h-BN-like Al₀.₆₇Sc₀.₃₃N with 8.33% La substitution on the cation sublattice, layers constrained to be planar, +2% biaxial strain relative to the wurtzite phase's (0001) plane, one Al₂₈Sc₁₆La₄N₄₈ SQS cell / r2SCAN+rVV10 / crystal volume per cation-sublattice site 22.90 Å^3 / lattice constant ratio (c/a) 1.350 / average in-plane stress (positive = tensile, negative = compressive) -12.6 GPa
Mg-doped polar orthorhombic HfO₂ (Pca2₁) with Mg on 3.12% of cation sites and charge-compensating vacancies on 1.56% of O sites, (001) film, -2% biaxial strain, Hf₃₁MgO₆₃ SQS cell, homogeneous polarization switching with polar and spacer layers interchanged / r2SCAN+rVV10 / average volume per cation in the transition-state structure 32.18 Å^3 / calculated electronic band gap (at the transition state) 4.6 eV
antipolar orthorhombic (Pbca) HfO2 with Si on 6.25% of the cation sites, with the dopants filling adjacent cation planes in turn, normal to the polar phase's c axis, stress-free, Hf30Si2O64 cell / r2SCAN+rVV10 / crystal volume per cation-sublattice site 32.89 Å^3
P42/nmc tetragonal HfO₂ containing 25% cerium on the metal sites, zero stress, one Hf₂₄Ce₈O₆₄ special quasirandom structure (SQS) / r2SCAN+rVV10 (remark: the tetragonal cell is distorted, and is tetragonal only on average) / crystal volume per cation-sublattice site 35.01 Å^3
wurtzite Al₀.₈₃Sc₀.₁₇N with 8.33% Gd on the cation sublattice, zero stress, one Al₃₆Sc₈Gd₄N₄₈ special quasirandom structure (SQS) / r2SCAN+rVV10 / crystal volume per cation-sublattice site 23.05 Å^3 / lattice constant ratio (c/a) 1.555 / ⟨u⟩ 0.3903
cubic zinc-blende GaN with 16.7% of the cations substituted by Er, zero stress, one Ga₄₀Er₈N₄₈ special quasirandom structure (SQS) / r2SCAN+rVV10 / crystal volume per cation-sublattice site 24.41 Å^3
layered hexagonal (held flat) Al0.75Sc0.25N with Ge on 12.5% of the cation sites and compensating vacancies on 4.17% of the cation sites, stress-free, one quasi-random Al28Sc12Ge6N48 cell / r2SCAN+rVV10 / crystal volume per cation-sublattice site 21.51 Å^3 / lattice constant ratio (c/a) 1.264
wurtzite AlN with 4.17% La on the cation sublattice, zero stress, one Al₄₆La₂N₄₈ special quasirandom structure (SQS) / r2SCAN+rVV10 / crystal volume per cation-sublattice site 21.45 Å^3 / lattice constant ratio (c/a) 1.603 / ⟨u⟩ 0.3818
La/Nb-codoped ZrO₂ in the antipolar Pbca phase, 12.5 cation% La and 12.5 cation% Nb, zero stress, one Zr₂₄La₄Nb₄O₆₄ special quasirandom structure (SQS) / r2SCAN+rVV10 / crystal volume per cation-sublattice site 34.71 Å^3
polar orthorhombic (Pca21) HfO2 with Sn on 6.25% of the cation sites and uncompensated vacancies on 3.12% of the O sites, stress-free, one quasi-random Hf30Sn2O62 cell, uniform polarization reversal with the polar and spacer layers swapping roles / r2SCAN+rVV10 (remark: another path to the same state is lower) / average volume per cation in the transition-state structure 35.05 Å^3 / calculated electronic band gap (at the transition state) 3.4 eV
polar orthorhombic (Pca21) Hf₀.₅Zr₀.₅O₂ with Ce on 12.5% of the cation sites, (111) film, -2% biaxial strain, one Hf₁₄Zr₁₄Ce₄O₆₄ SQS / r2SCAN+rVV10 / crystal volume per cation-sublattice site 33.80 Å^3 / mean polar displacement of the anions from their fluorite sites 0.271 Å / average in-plane stress (positive = tensile, negative = compressive) -7.4 GPa
HfO₂ in the antipolar orthorhombic phase, space group Pbca (No. 61), film constrained in plane to the (011) net of the polar phase, biaxially strained by 0%, in its own energetically favored orientation / r2SCAN+rVV10 / crystal volume per cation-sublattice site 32.96 Å^3 / average in-plane stress (positive = tensile, negative = compressive) 1.0 GPa
Al-doped polar orthorhombic HfO₂ (Pca2₁) with Al on 6.25% of cation sites and charge-compensating vacancies on 1.56% of O sites, (111) film, +1% biaxial strain, one Hf₃₀Al₂O₆₃ SQS / r2SCAN+rVV10 / crystal volume per cation-sublattice site 33.15 Å^3 / mean polar displacement of the anions from their fluorite sites 0.234 Å / average in-plane stress (positive = tensile, negative = compressive) 2.7 GPa
polar orthorhombic (Pca21) Hf₀.₅Zr₀.₅O₂ with Ce on 6.25% of the cation sites, (111) film, equibiaxial strain +3%, one SQS realization (Hf₁₅Zr₁₅Ce₂O₆₄), lowest unconstrained path found for polarization switching in 32 f.u. / r2SCAN+rVV10 / average volume per cation in the transition-state structure 34.82 Å^3 / calculated electronic band gap (at the transition state) 2.4 eV
ZrO₂ with the monoclinic P21/c structure, Mg acceptors on 3.12% of the cation sublattice, O-site vacancies (1.56%) providing charge compensation, ε_xx = ε_yy = +1% referred to the polar phase's (111) plane, this phase's own lowest-energy orientation, one SQS realization, Zr₃₁MgO₆₃ / r2SCAN+rVV10 (remark: the monoclinic phase is strongly distorted) / crystal volume per cation-sublattice site 33.48 Å^3 / average in-plane stress (positive = tensile, negative = compressive) -4.2 GPa
polar orthorhombic (Pca21) HfO₂ with La on 6.25% of the cation sites and Ta on 6.25% of the cation sites, unstressed, one Hf₂₈La₂Ta₂O₆₄ SQS, uniform polarization inversion, SA-type oxygen displacement across the cation planes, Pbcm structure on the path / r2SCAN+rVV10 / average volume per cation in the transition-state structure 33.05 Å^3 / calculated electronic band gap (at the transition state) 4.1 eV